Crystal & Space group & experimental value & Functional & Remark & Energy of formation [eV/atom] \\
\hline
ordered Zr₀.₂₅Ti₀.₇₅Si & Pmmm, no. 47 & - & PET-OMAD-S (machine-learned potential) & - & -0.60 \\
ordered WHfS₁.₅Te₂.₅ & Pm, no. 6 & - & r2SCAN+rVV10 & doubtful: it includes the strain energy of another functional's geometry & -0.62 \\
ε-V₂LiO₅ & - & - & LAK & doubtful: it includes the strain energy of another functional's geometry & -2.60 \\
HgGe₂Br₆ & P3̄m1, no. 164 & - & rSCAN & doubtful: it includes the strain energy of another functional's geometry & -0.66 \\
hexagonal BiK₃ & P6₃/mmc, no. 194 & formation enthalpy -226.4 kJ/mol & r2SCAN & - & -0.51 \\
ordered HgSe₀.₅Te₀.₅ & P4̄m2, no. 115 & - & PBEsol & - & -0.16 \\
ordered Cd₀.₂Zn₀.₈Se & I4̄m2, no. 119 & - & PBE+D3 & doubtful: it includes the strain energy of another functional's geometry & -0.68 \\
CdZr & P4/nmm, no. 129 & - & PET-OMat-S (machine-learned potential) & - & -0.13 \\
Zr₂SiN₄ & I4̄2d, no. 122 & - & WC & doubtful: it includes the strain energy of another functional's geometry & -1.64 \\
SnBa & Cmcm, no. 63 & - & PBEsol & - & -0.74 \\
TaReS3Te & P3m1 & - & PBE+D3(BJ) & - & -0.68 \\
Al₃P₂Sb & P3m1, no. 156 & - & PET-OMat-S (machine-learned potential) & - & -0.39 \\